BEEF-vdW on rescaled rev-vdW-DF2 geometries gives a single Mo_Al defect 4.7 Å beneath the Al-terminated (001) surface of θ-CuAl<sub>2</sub> (remark: the same calculation in rev-vdW-DF2 missed its lab check on pure metals) an energy to replace one aluminum atom with molybdenum using the elemental solids as reservoirs of 0.62 eV.